When an H atom (neighbours In at 1.80 Å (which has 5 O), In at 2.16 Å (3 O); nearest O at 2.42 and 2.65 Å) at an O vacancy holding one H (charge -1; as H on metal; the missing O was bonded to 3 In; nearest metals In at 1.6 Å, In at 2.1 Å, In at 2.2 Å, Ga at 2.9 Å and Ga at 3.5 Å) in amorphous InGaZnO$_4$ cooled from the melt at 3 K/ps is calculated with r²SCAN (remark: such values missed their lab check, which had only other elements; a learned potential made the glass; metals trap two of the electrons, and in HSE06 such forms are almost never as stable as charge +1), the ²H C_Q is 0.052 MHz and the EFG asymmetry parameter η is 0.23.